Computed values

NiMn [P4/mmm, No. 123], +1.5% uniaxial strain along [001], other dimensions held | PBE | calculated bandgap energy: 0.00 eV [experiment: unstrained NiMn (L1_0, P4/mmm): band gap = 0 eV (a metal, no gap)]
ordered Ge0.5SiSn0.5C [P3m1, No. 156] | rSCAN | calculated bandgap energy: 0.00 eV